Computed values

* YInPbCl6 (P312): SevenNet-0 (machine-learned potential) V/N 34.8 Å³/atom